Computed values

diniobium carbide (P3̄m1), +2.25% biaxial (101̄0) strain at constant perpendicular cell length by DFT-r2SCAN => density of states within about 0.2 eV of the Fermi energy 0.318 states/eV per atom, mean magnitude of the group velocity on the Fermi surface 3.395 10⁵ m/s, elastic strain energy 23.51 meV per atom, average in-plane stress (tensile positive) 11.16 GPa
CoF₄Rb₂ (I4/mmm), ferromagnetic (110) planes stacked antiferromagnetically by DFT-r2SCAN (remark: doubtful: it includes the strain energy of another functional's geometry) => E − E(FM start) 5.59 meV per Co atom